* SiCl3⁻ formation through loss of neutral OAc in DEA to gaseous SiCl3(OAc): ωB97M-V//ωB97X-D3(BJ) (remark: not checked against measurements) thermodynamic threshold energy at 0 K 2.06 eV
* gas-phase dissociative electron attachment e⁻ + InMeF(dmp) → InMeF⁻ + dmp, dmp: 3-dimethylaminopropyl: ωB97M-V//ωB97X-D3(BJ) (remark: not checked against measurements) thermodynamic threshold energy at 0 K 1.47 eV
* gas-phase dissociative electron capture by [Ni(CO)2(py)] producing [Ni(CO)2]⁻ and neutral pyridine, py: pyridine: ωB97M-V//ωB97X-D3(BJ) (remark: not checked against measurements; the double hybrid and the other functionals disagree) thermodynamic threshold energy at 0 K 0.54 eV
* the gas-phase dissociative electron attachment e⁻ + SnMeCl → SnCl + CH3⁻: ωB97M-V//ωB97X-D3(BJ) (remark: not checked against measurements) thermodynamic threshold energy at 0 K 2.32 eV
* the gas-phase ion-pair formation e⁻ + AlF3(py) → AlF2(py)⁺ + F⁻ + e⁻, py: pyridine: ωB97M-V//ωB97X-D3(BJ) (remark: not checked against measurements) thermodynamic threshold energy at 0 K 9.31 eV
* dissociative electron attachment to gas-phase CH2ClBr yielding Cl⁻ and CH2Br: r²SCAN-D4//ωB97X-D3(BJ) (remark: not checked against measurements) thermodynamic threshold energy at 0 K -0.35 eV
* gas-phase dissociative electron attachment e⁻ + AlBr3(SMe2) → AlBr3⁻ + Me2S: r²SCAN-D4//ωB97X-D3(BJ) (remark: not checked against measurements) thermodynamic threshold energy at 0 K -0.38 eV
* gas-phase dissociative ionization e⁻ + Sn(CH2Ph)Cl3 → SnCl3 + CH2Ph⁺ + 2 e⁻: r²SCAN-D4//ωB97X-D3(BJ) (remark: not checked against measurements) thermodynamic threshold energy at 0 K 9.44 eV
* electron-induced heterolytic cleavage YCl3 → YCl2⁺ + Cl⁻ in the gas phase: B2GP-PLYP-D3(BJ)//ωB97X-D3(BJ) (remark: not checked against measurements) thermodynamic threshold energy at 0 K 8.35 eV
* gas-phase EI fragmentation MnCl2 + e⁻ → [MnCl]⁺ + Cl + 2e⁻: CCSD(T)//ωB97X-D3(BJ) (remark: not checked against measurements) thermodynamic threshold energy at 0 K 12.39 eV
* electron-attachment-induced fragmentation of an isolated Ir(OAc)2 molecule into isomerized Ir(OAc)⁻ and OAc: B2GP-PLYP-D3(BJ)//ωB97X-D3(BJ) (remark: not checked against measurements; a ground state's spin is unsure; spin-contaminated) thermodynamic threshold energy at 0 K 3.25 eV
* gas-phase electron-impact dissociative ionization e + Si(NH2)2 → Si(NH2)⁺ + NH2 + 2e: r²SCAN-D4//ωB97X-D3(BJ) (remark: not checked against measurements) thermodynamic threshold energy at 0 K 11.08 eV
* the gas-phase dissociative ionization e⁻ + RuMeF3 → RuMeF2 + F⁺ + 2 e⁻: PBE0-D3(BJ)//ωB97X-D3(BJ) (remark: not checked against measurements; a ground state's spin is unsure) thermodynamic threshold energy at 0 K 20.63 eV
* gas-phase EI fragmentation SeH(SH) + e⁻ → [Se(SH)]⁺ + H + 2e⁻: PBE0-D3(BJ)//ωB97X-D3(BJ) (remark: not checked against measurements; a ground state's spin is unsure) thermodynamic threshold energy at 0 K 11.80 eV
* the gas-phase ion-pair formation e⁻ + TiF3(OH) → TiF2(OH)⁺ + F⁻ + e⁻: B2GP-PLYP-D3(BJ)//ωB97X-D3(BJ) (remark: not checked against measurements) thermodynamic threshold energy at 0 K 10.95 eV
* the gas-phase dissociative electron attachment e⁻ + ScCl3(NHMe2) → ScCl2(NHMe2) + Cl⁻: B2GP-PLYP-D3(BJ)//ωB97X-D3(BJ) (remark: not checked against measurements) thermodynamic threshold energy at 0 K 1.98 eV
* electron-induced heterolytic cleavage CF2BrCF2Br → CF2BrCFBr⁺ + F⁻ in the gas phase, parent molecule: 1,2-dibromotetrafluoroethane: ωB97M-V//ωB97X-D3(BJ) (remark: not checked against measurements) thermodynamic threshold energy at 0 K 10.01 eV
* the gas-phase dissociative ionization e⁻ + Si(OH)2(OMe)2 → Si(OH)2(OMe)⁺ + OCH3 + 2 e⁻: CCSD(T)//ωB97X-D3(BJ) (remark: not checked against measurements) thermodynamic threshold energy at 0 K 11.86 eV
* gas-phase ion-pair formation e⁻ + RhCp(CO)2 → Rh(CO)2⁺ + Cp⁻ + e⁻: ωB97M-V//ωB97X-D3(BJ) (remark: not checked against measurements; a ground state's spin is unsure) thermodynamic threshold energy at 0 K 9.61 eV
* gas-phase dissociative electron attachment e⁻ + ScCl2(OiPr) → ScCl(OiPr) + Cl⁻: ωB97M-V//ωB97X-D3(BJ) (remark: not checked against measurements) thermodynamic threshold energy at 0 K 1.65 eV
* gas-phase EI fragmentation IrF5 + e⁻ → [IrF4]⁺ + F + 2e⁻: ωB97M-V//ωB97X-D3(BJ) (remark: not checked against measurements; a ground state's spin is unsure) thermodynamic threshold energy at 0 K 14.14 eV
* loss of a neutral Zn atom on electron ionization of gaseous Zn(NH2) to leave NH2⁺ and 2 free electrons: CCSD(T)//ωB97X-D3(BJ) (remark: not checked against measurements) thermodynamic threshold energy at 0 K 12.18 eV
* formation of rearranged Zn(O2CH)⁻ and neutral Cl by DEA to ZnCl(O2CH) in the gas phase: B2GP-PLYP-D3(BJ)//ωB97X-D3(BJ) (remark: not checked against measurements) thermodynamic threshold energy at 0 K 2.38 eV
* the gas-phase dissociative electron attachment e⁻ + SiHFBr2 → SiHFBr + Br⁻: PBE0-D3(BJ)//ωB97X-D3(BJ) (remark: not checked against measurements) thermodynamic threshold energy at 0 K 0.72 eV
* the gas-phase dissociative ionization e⁻ + GaMe2(NHtBu) → GaMe2 + NHtBu⁺ (rearranged) + 2 e⁻: B2GP-PLYP-D3(BJ)//ωB97X-D3(BJ) (remark: not checked against measurements) thermodynamic threshold energy at 0 K 8.68 eV
* dissociative electron attachment to gas-phase SF2 yielding SF⁻ + F: CCSD(T)//ωB97X-D3(BJ) (remark: not checked against measurements) thermodynamic threshold energy at 0 K 1.56 eV
* the gas-phase ion-pair formation e⁻ + Ti(SiH3)Cl3 → TiCl3⁻ + SiH3⁺ + e⁻: PBE0-D3(BJ)//ωB97X-D3(BJ) (remark: not checked against measurements) thermodynamic threshold energy at 0 K 7.80 eV
* gas-phase dissociative electron attachment e⁻ + AlMe2(OiPr) → AlMe(OiPr)⁻ + CH3: CCSD(T)//ωB97X-D3(BJ) (remark: not checked against measurements) thermodynamic threshold energy at 0 K 2.32 eV
* the gas-phase dissociative ionization e⁻ + MeSO3H → SO2(OH)⁺ + CH3 + 2 e⁻, parent molecule: methanesulfonic acid: r²SCAN-D4//ωB97X-D3(BJ) (remark: not checked against measurements) thermodynamic threshold energy at 0 K 12.56 eV
* the gas-phase ion-pair formation e⁻ + Rh(EtCp)(CO) → Rh(CO)⁺ + EtCp⁻ + e⁻: r²SCAN-D4//ωB97X-D3(BJ) (remark: not checked against measurements; a ground state's spin is unsure) thermodynamic threshold energy at 0 K 9.43 eV
* gas-phase dissociative electron attachment e⁻ + Ti(SiMe3)Cl3 → Ti(SiMe3)Cl2 + Cl⁻: ωB97M-V//ωB97X-D3(BJ) (remark: not checked against measurements) thermodynamic threshold energy at 0 K 0.81 eV
* dissociative electron attachment to gas-phase Al(SiH3)Cl yielding Al(SiH3)⁻ + Cl: B2GP-PLYP-D3(BJ)//ωB97X-D3(BJ) (remark: not checked against measurements) thermodynamic threshold energy at 0 K 3.18 eV